Calculated properties

ordered In0.5Ga0.5As [R3m] by DFT-r2SCAN → volumetric mass density 5.419 g/cm^3, average nearest-neighbour interatomic distance 2.515 Å, lattice constant a 4.163 Å, c lattice constant 40.97 Å, avg. NN distance at the As site (4 neighbors) 2.554 Å
pseudocubic Si3P4 [P-43m] by MS2 (remark: doubtful: it includes the strain energy of another functional's geometry) → heat of formation -0.12 eV atom⁻¹
Sn2Si7C [R3m] by DFT-r2SCAN → electronic DOS in a window of about ±0.2 eV centered on the Fermi energy 0.093 states/eV per atom
Ga3AlSb2As2 [Pm] by DFT-r2SCAN → volumetric mass density 5.072 g/cm^3, average nearest-neighbour interatomic distance 2.509 Å, lattice constant a 6.864 Å, unit-cell edge length b 4.165 Å, c lattice constant 7.211 Å, interaxial angle β in the conventional cell 90.06 deg
Zr3Al3Si2C4 [P-3m1] by r2SCAN+SOC → volume per atom 13.7 Å³/atom
HfZrS2Te2 [P-3m1], +1.5% biaxial strain in the (0001) plane, other dimensions held by LDA (VWN) → electronic DOS in a window of about ±0.2 eV centered on the Fermi energy 0.321 states/eV per atom
SrNiZnGe2 [I4mm] by AM05 → electronic DOS in a window of about ±0.2 eV centered on the Fermi energy 0.459 states/eV per atom
Rb2InBiI6 (rubidium indium bismuth iodide) [R3], at 2 GPa by DFT-HSE06 → calculated minimum direct energy gap 1.262 eV
chalcopyrite BeGeN2 by AM05 → volume per atom 9.3 Å³/atom
CaMnRhP2 (calcium manganese rhodium phosphide) [I-4m2], +1% uniaxial strain along [100], other dimensions held by DFT (LDA) → electronic DOS in a window of about ±0.2 eV centered on the Fermi energy 0.426 states/eV per atom, energy relative to the unstrained structure 1.307 meV per atom, uniaxial stress σ (positive in tension) 2.921 GPa
ZrTi3O2S2 [P3m1], on the lattice of ZrTi3C2S2 by DFT-r2SCAN → calculated electronic band gap 0.00 eV
BeSiP2 [Pna21] by DFT-PBEsol (remark: doubtful) → static dielectric constant κ 10.9